Computed values

compound	space group	case	functional	remark	result
CGe8Si	No. 160	-	DFT (r2SCAN)	-	density ρ 5.052 g/cc; mean nearest-neighbour (NN) spacing 2.304 Å; a 3.865 Å; c lattice constant 47.35 Å; mean distance between the silicon site and the 4 closest atoms 2.381 Å
LaNi2S4	No. 88	ferromagnetic (110) planes stacked antiferromagnetically	hybrid DFT (HSE06)	doubtful	mean atomic volume 19.5 Å³ per atom
Al2CoRu	No. 123	same cell size and shape as FeCoAl2	DFT (PBEsol)	-	density of states within about 0.2 eV of the Fermi energy 0.585 states/eV per atom; mean Fermi speed 4.265 10⁵ m/s; maximum site-projected spin moment 0.000 μ_B
Ba2CuF2O2	No. 139	P = 4 GPa	hybrid DFT (HSE06)	-	density of states within about 0.2 eV of the Fermi energy 0.078 states/eV per atom
ScCu3P2	P-3m1	-	hybrid DFT (HSE06)	-	bulk elastic modulus 119 GPa
Cd2Pb2Se3Te	No. 156	-	TASK	-	average electron effective mass 0.38 m0
C5H4Cl2OS2	No. 15	-	r2SCAN+D3(BJ)	-	mean first-shell distance ⟨R⟩ for the Cl site 1.821 Å
C18H8N4Te2	No. 12	-	r2SCAN+D3(BJ)	-	mean atomic volume 10.9 Å³ per atom
F6MgV	No. 225	-	DFT (PBEsol)	-	mean atomic volume 13.9 Å³ per atom
C2H6Cd	P21/c	at 6 GPa	rev-vdW-DF2	-	theoretical band gap Eg 3.63 eV
C10H10Cl2N2Pd	C2/m	-	hybrid DFT (HSE06)	doubtful	hole effective mass mh* harmonically averaged over directions 4.313 m0
HgMg3Se2Te2	No. 38	-	hybrid DFT (HSE06)	-	optical absorption threshold at 10 per micron 2.941 eV; reflectivity at 589 nm 20.23 %; refractive index at a wavelength of 589 nm 2.615; absorption index k at 589 nm 0.211; refractive index at a wavelength of 193 nm 2.256; absorption index k at 193 nm 1.804